RPBE on rescaled r²SCAN geometries gives H trapped at a vacancy of Si in TiSi [Pnma] (H next to 3 Ti, including the vacancy's formation, H taken from H2 gas, removed Si referred to the pure element) (remark: not checked against measurements) a solution energy (without zero-point energy) of 1.85 eV and a solution energy (with zero-point energy from r2SCAN) of 1.90 eV.